Computed values

compound; symmetry; case; theory; Seebeck coefficient (1e+18 cm⁻³ doping, 900 K) [μV/K]; Seebeck coefficient (1e+19 cm⁻³ doping, 900 K) [μV/K]; Seebeck coefficient (1e+20 cm⁻³ doping, 900 K) [μV/K]; Seebeck coefficient (1e+21 cm⁻³ doping, 900 K) [μV/K]
MgZn4Te5; P3m1; free holes; HSE06 with spin–orbit coupling; 593; 397; 218; 82